Simulation summary

crystal	space group	system	method	remark	result	expt.
monoclinic Ga₂O₃	-	substitutional N on the O site complexed with substitutional Zn on the Ga site, charge +2, spin 1, on the Ga site with 4 O at a mean 1.84 Å and the O site with 3 Ga at a mean 1.91 Å, about C1 symmetry, nucleus: Ga with 4 O at 1.78 to 2.05 Å, 2.77 Å from the atom with the most spin	r2SCAN on HSE06 geometries	the ground state is unsure; the isotropic part lacks core polarization; in a test radical the isotropic part was over 25% off the all-electron value	isotropic ⁶⁹Ga hyperfine coupling a 41.7 MHz; axial ⁶⁹Ga hyperfine coupling b (A∥ = a + 2b) 5.77 MHz	-
the reaction Al(N(CH3)2)2* → Al(N(CH3)2)* + N(CH3)2* on Al/Ru-terminated RuAl(110)	-	-	harmonic transition-state theory on r2SCAN+rVV10//rev-vdW-DF2	the same calculation in rev-vdW-DF2 missed its lab check on barriers; the slab's lower magnetic state isn't used	log10 of the forward rate constant in s⁻¹ (200 °C) 8.0; log10 of the forward rate constant in s⁻¹ (300 °C) 9.1; log10 of the forward rate constant in s⁻¹ (400 °C) 10.0; log10 of the backward rate constant in s⁻¹ (300 °C, per site at unit coverages) 9.9	-
Si(OSiH₃)(SiH₃)₂-H cluster (model of silicon's native oxide) with its Si-H bond oxidized by H₂O₂ and HCl in aqueous solution	-	3 further explicit waters, etchant at 1 mol/L, its parts already together, multistep oxidation	ωB97M-V/SMD//B3LYP-D4	this method missed its lab check	Gibbs energy barrier at 25 °C (largest rise from the reactants or any minimum reached first) 118.5 kJ/mol; log10 of the Eyring rate per bond in s⁻¹ (25 °C, 1 mol/L of preassociated etchant) -8.0	-
amorphous SiO2 with 4.1 OH per nm²	-	surface O atom (bonded to Si, and to Mo of the adsorbate; accepting an H bond from O; 1.0 Å below the adsorbate-free surface's top heavy atom) beside the adsorbed product of the step O-H* + (O)2MoCl3* → (O)3MoCl2* + HCl (earlier: MoCl5 binds at O-H and loses Cl as HCl, then the grafted group loses Cl as HCl to another O-H), coverage 0.69 per nm²	r2SCAN on r2SCAN+rVV10 geometries	one small patch, and a learned potential made the glass; the surface is metastable, as it has a lower form; the product may have lower forms	Bader charge of O (ground state) -1.41 e; Bader charge of O (with the core hole, counting its charge) -0.85 e	-
zinc blende GaAs	F4̄3m	substitutional Si on the As site complexed with substitutional Si on the As site, charge -1, spin 1/2, about C2v symmetry, nucleus: As with 4 Ga at 2.45 to 2.46 Å, 8.05 Å from the atom with the most spin, mean of 2 alike	PBEsol on HSE06 geometries	probably depends on the cell's size	quadrupole coupling eQVzz/h of ⁷⁵As 6.47 MHz; net spin on the atom (in its Voronoi cell) 0.019 electrons	-
zinc blende ZnO with Co on 4.17% of the cation sites	-	stress-free, one quasi-random Zn46Co2O48 cell	r2SCAN+rVV10	-	volume per cation site 23.38 Å³; net spin moment of the cell (from a start with parallel spins) 6 μB	-
ZrSi₂	Cmcm	(010) surface, C49 structure, axes c < a < b, 22.3 Å slab, relaxed in the 1×1 cell, a cut that shares one atomic plane's atoms between the two sides, with Si outermost on both sides	r2SCAN	-	work function 4.5 eV	ZrSi2 (Cmcm): work function 3.95 eV
pristine surface of amorphous InGaZnO₄	-	C atom (in a molecule with no bond to the surface; bonded to 2 F and 2 C; one of 4 alike) of intact adsorbed octafluorocyclobutane, coverage 0.86 per nm²	r2SCAN on r2SCAN+rVV10 geometries	one small patch, and a learned potential made the glass	Bader charge of C (ground state) 1.32 e; Bader charge of C (with the core hole, counting its charge) 0.43 e; adsorbate's gain of Bader electrons with the core hole (which overstates the charge transfer) 0.07; range of the initial-state C 1s shifts over the like atoms (highest less lowest) 0.05 eV	-
Cd–Se bond cleavage in Cd(OH)(H₂O)₂-SeH (a cluster model of CdSe) by HBr in aqueous solution	-	3 further explicit waters, etchant at 1 mol/L, its parts already together, a path on which the metal first binds the new group	ωB97M-V/SMD//B3LYP-D4	this method missed its lab check; the metal has fewer neighbors than in many solids, so may react far more easily than its film; the metal may hold too few waters; ωB97M-V's barriers on metals are below measured ones	Gibbs energy barrier at 25 °C (largest rise from the reactants or any minimum reached first) 48.5 kJ/mol; log10 of the Eyring rate per bond in s⁻¹ (25 °C, 1 mol/L of preassociated etchant) 4.3	-
V_N–Cl complex near the Si₃N₄/polar Al₀.₂₅Ga₀.₇₅N interface	-	1.2 Å into the amorphous Si3N4 from interface 1, the metal face, (0001), of Al0.25Ga0.75N against Si3N4	HSE06	one site in one model	net spin moment (charge state +2) 0.00 μB; length of the Cl atom's shortest bond, to Si (charge state +2) 2.261 Å; intrinsic atomic orbital (IAO) charge of the Cl atom (charge state +2) -0.04 e	-
amorphous indium gallium zinc oxide with an atomic ratio of In:Ga:Zn = 1:1:4	-	Ga atom (bonded to 4 O; 2.88 Å from the defect) at interstitial H (charge -1; as a hydroxyl; nearest metals Zn at 2.3 Å, Zn at 2.5 Å, Zn at 2.5 Å, Zn at 2.6 Å and Ga at 2.9 Å)	r2SCAN	not checked against measurements; a learned potential made the glass; it may ionize in a larger cell; metals trap two of the electrons, and in HSE06 such forms are almost never as stable as charge +1; includes a lasting rearrangement of the glass; without the cell's charged background, about 0.2 eV higher per unit of positive charge; with the core hole its sign may differ	initial-state Ga 1s binding-energy shift (relative to its element's mean in the defect-free film) 0.05 eV; initial-state Ga 1s binding-energy shift (relative to the same atom without the defect) -0.10 eV	-
Al(CH₃)₃* → Al(CH₃)₂* + CH₃* on Cl-precovered (7.8 nm⁻²) Al/Ir-terminated IrAl(110)	-	1.02 nm² cell	harmonic transition-state theory on RPBE//rev-vdW-DF2	the layer rearranges into a higher form than its reference, and a lower one may exist; only an estimate, as no saddle converged	log10 of the backward rate constant in s⁻¹ (300 °C, per site at unit coverages) 10.1	-
unmodified MgO (100) surface	-	ordered monolayer of the amine C10H6F17N (R-NH2 → RNH2*, R = 1H,1H,2H,2H-perfluorodecyl)	r2SCAN+rVV10 on rev-vdW-DF2 geometries	this kind of calculation missed its lab check	packing density with the lowest energy per molecule (out of 2.84, 3.25 and 3.79) 2.84 molecules/nm²	-
interstitial B at the Σ5 (310)[001] symmetric tilt grain boundary in θ-CuAl2	-	one solute atom per 0.91 nm²	r2SCAN	not checked against measurements; on the faces it's nearly two separate defects; the fracture surfaces are metastable	Rice-Wang change in the work of separation per solute atom (negative if embrittling) (solute at its most stable site on either fracture surface) -0.46 eV; change in the work of separation per area (solute at its most stable site on either fracture surface) -0.08 J/m²; free-surface segregation energy from an interstitial site in bulk CuAl2 (negative if bound) (solute at its most stable site on either fracture surface) -0.78 eV	-
polar Pca2₁ ZrO₂ with cation-site fractions of 3.12% Sr and 3.12% Mo	-	stress-free, one quasi-random Zr30SrMoO64 cell, uniform polarization reversal with the polar and spacer layers swapping roles	r2SCAN+rVV10	-	volume per cation site (at the transition state) 34.37 Å³; calculated band gap (at the transition state) 2.4 eV	-
monoclinic (P21/c) HfO₂ where La occupies 3.12% of the cation sites and H occupies 1.56% of the anion sites	-	stress-free, one quasi-random Hf31LaO63H cell	LDA	not checked against measurements	energy relative to the polar Pca21 phase -34.3 meV per formula unit	-